First-principles data

formula & symmetry & method & energy of formation [eV/atom] \\
\hline
Co4B6O13 & No. 217 & r²SCAN+U & -2.24 \\
Cs2CuO3 & Cmcm & DFT (r2SCAN) & -0.94 \\